According to r2SCAN, V2MnPd9 in P4/mmm (on the lattice of Nb2MnPd9) has a magnetic moment of 0.59 Bohr magnetons per atom.
According to r2SCAN, Hf3Co2Zr2Si5 in Pmm2 (on the lattice of Hf3Co2Pt2Si5) has a magnetic moment of 0.17 Bohr magnetons per atom.
According to MS0, NdPt2SiGe in I4mm (+1.2% shear strain between [001] and [100]) has a magnetic moment of 0.65 Bohr magnetons per atom.
According to HSE06, CoB2PbO6 in R-3 has a magnetic moment of 0.30 Bohr magnetons per atom.
According to v2-sregTM, CrSn in P213 (on the lattice of CrGe) has a magnetic moment of 0.48 Bohr magnetons per atom.
According to HISS, U2RhIn8 in P4/mmm (remark: not the ground state) has a magnetic moment of 0.54 Bohr magnetons per atom.
At the r2SCAN level, Mg2NiGaO6 in R3 (+1% biaxial strain in the (0001) plane) shows a magnetic moment of 0.10 Bohr magnetons per atom.
At the PBEsol+SOC level, PdCrS4 in P2/m shows a magnetic moment of 0.39 Bohr magnetons per atom.
According to PBEsol, RbCrSe2 in R-3m (spins parallel) has a magnetic moment of 0.75 Bohr magnetons per atom.
At the PBEsol level, UNi4In in F-43m shows a magnetic moment of 0.04 Bohr magnetons per atom.
At the r2SCAN level, Co3Ag4Cu in P2/m shows a magnetic moment of 0.71 Bohr magnetons per atom.
According to HSE12, FeO in P63/mmc (spins parallel) (remark: doubtful: the run may have ended in a false, metastable or unconverged electronic or spin state) has a magnetic moment of 2.00 Bohr magnetons per atom.